Calculated properties

| compound | space group | system | method | remark | VBM depth below vacuum [eV] |
|---|---|---|---|---|---|
| F6SbTl | C2/m | (100) surface, t_film = 15.3 Å | PBEsol | - | 8.65 |
| FeNiSe4 | P2_1/c | (001) surface, t_film = 11.5 Å | HSE06 | doubtful | 4.83 |